Simulation summary

r²SCAN+rVV10 gives the (100) face of Cs3AlP2 (No. 14) (Cs-terminated, with Cs beneath, from the bulk band edges) (remark: The ionisation energy lies outside the usual range, so it may be wrong) an electron affinity of 0.64 eV. r2SCAN meta-GGA predicts that the (001) face of monoclinic YO(OH) (O-terminated, with H beneath, from the bulk band edges) has an electron affinity of 0.09 eV. r2SCAN meta-GGA gives the (100) face of theta-Al2O3 (O-terminated, with AlO beneath, from the bulk band edges) an electron affinity of 1.48 eV. Experimentally, Al2O3 (phase not stated) has an electron affinity of 1.92 eV. r2SCAN meta-GGA predicts that the (11-20) face of CdZn4S5 (No. 156) (CdZn4S5-terminated, with CdZn4S5 beneath, from the bulk band edges) has an electron affinity of 3.98 eV. HSE06 hybrid DFT predicts that the (101) face of TaVO5 (No. 62) (O-terminated, with 2 O and V beneath, from the bulk band edges) has an electron affinity of 6.77 eV. HSE06 hybrid DFT predicts that the (110) face of CeNbO4 (No. 15) (CeO-terminated, with O beneath, from the bulk band edges) has an electron affinity of 0.78 eV. r2SCAN meta-GGA predicts that the (101) face of BaPt2S3 (No. 92) (terminated by a half-occupied layer of Pt, with Ba beneath, from the bulk band edges) has an electron affinity of 2.71 eV. r²SCAN+U predicts that the (010) face of CoNb2O6 (No. 60) (terminated by 6 O, with Co beneath, from the bulk band edges) has an electron affinity of 4.62 eV. HSE06 hybrid DFT predicts that the (001) face of Ba2ZnS3 (No. 62) (Ba-terminated, with S beneath, from the bulk band edges) has an electron affinity of 1.60 eV. HSE06 hybrid DFT gives the (11-1) face of C8H10K2N2Zn (No. 15) (H-terminated, with a half-occupied layer of H, H and C beneath, from the bulk band edges) an electron affinity of -0.09 eV. r²SCAN+rVV10 gives the (101) face of AgGaTeS (No. 24) (Ag-terminated, with S beneath, from the bulk band edges) an electron affinity of 4.42 eV. r2SCAN meta-GGA predicts that the (100) face of Ba3Zn5In2O11 (No. 216) (terminated by a half-occupied layer of Zn, with Ba beneath, from the bulk band edges) has an electron affinity of 1.63 eV. r2SCAN meta-GGA gives the (001) face of In2O(PO4) (No. 2) (O-terminated, with In and In beneath, from the bulk band edges) an electron affinity of 3.11 eV. r2SCAN meta-GGA gives the (11-1) face of Hg2P3Cl (No. 15) (Hg-terminated, with Cl beneath, from the bulk band edges) an electron affinity of 4.43 eV. r2SCAN meta-GGA gives the (110) face of Sc2GeO5 (No. 15) (O-terminated, with 2 O beneath, from the bulk band edges) an electron affinity of 2.31 eV. r2SCAN meta-GGA predicts that the (10-2) face of LaGeS3 (No. 14) (S-terminated, with La beneath, from the bulk band edges) has an electron affinity of 2.94 eV. HSE06 hybrid DFT gives the (001) face of Ba2Mn2OSe2F2 (No. 139) (terminated by a half-occupied layer of Se, with Mn2O beneath, from the bulk band edges) an electron affinity of 3.60 eV. r2SCAN meta-GGA gives the (121) surface of Al2GeO5 (Pnnm) (ending in Al (out of AlO) over 2 O (out of Al2Ge2O7), Al, O, Al2Ge2O5 (out of Al2Ge2O7), O (out of AlO) and O, from the bulk band edges) an electron affinity of 3.07 eV. r²SCAN+rVV10 gives the (100) face of C17H9Cl2NO3Pb (No. 2) (Cl-terminated, with H beneath, from the bulk band edges) an electron affinity of 4.27 eV. r²SCAN+rVV10 predicts that the (101) face of AgCuIn2Se4 (No. 82) (Ag-terminated, with Se beneath, from the bulk band edges) has an electron affinity of 5.09 eV. r²SCAN+rVV10 predicts that the (001) face of MgSnAsP (No. 9) (terminated by a half-occupied layer of AsP, with MgSn beneath, from the bulk band edges) has an electron affinity of 4.12 eV. r2SCAN meta-GGA gives the (110) surface of Ti6Ga2O (Fm-3m) (ending in 2 Ti over Ti2Ga2O, from the bulk band edges) an electron affinity of 3.57 eV. r²SCAN+U gives the (001) face of Ga2AlVO6 (No. 15) (O-terminated, with 2 O beneath, from the bulk band edges) an electron affinity of 4.16 eV. HSE06 hybrid DFT predicts that the (001) face of Sr4Sn3O10 (No. 139) (O-terminated, with Sr beneath, from the bulk band edges) has an electron affinity of 1.86 eV. HSE06 hybrid DFT gives the (010) face of Y2Se2S (No. 71) (Y2Se2S-terminated, with Y2Se2S beneath, from the bulk band edges) an electron affinity of 3.94 eV. r2SCAN meta-GGA predicts that the (101) face of Ca4(CN2)N2 (No. 62) (Ca-terminated, with N, N (out of CN), Ca, C (out of CN) and N beneath, from the bulk band edges) has an electron affinity of 0.64 eV. HSE06 hybrid DFT gives the (101) face of InSbS4 (No. 74) (terminated by a half-occupied layer of Sb, with 3 S beneath, from the bulk band edges) an electron affinity of 5.36 eV. r²SCAN+rVV10 predicts that the (001) surface of C24H22Na2O12P4 (P-1) (ending in Na over O, from the bulk band edges) has an electron affinity of 2.61 eV. r2SCAN meta-GGA predicts that the (010) face of Mg2InPN4 (No. 31) (Mg2N2-terminated, with PN beneath, from the bulk band edges) has an electron affinity of 2.30 eV. HSE06 hybrid DFT gives the (100) face of Co(BF4)F (No. 15) (F-terminated, with F and CoBF beneath, from the bulk band edges) an electron affinity of 3.40 eV. r²SCAN+U gives the (100) face of Ba2MnTeO6 (No. 225) (terminated by a half-occupied layer of Ba, with O beneath, from the bulk band edges) an electron affinity of 1.50 eV. HSE06 hybrid DFT predicts that the (101) face of double perovskite Sr2NiWO6 (No. 87) (terminated by a half-occupied layer of Ni, with O beneath, from the bulk band edges) has an electron affinity of 1.24 eV.